hexagonal barium hydride BaH₂ in P6₃/mmc; HSE06; calculated band gap 2.67 eV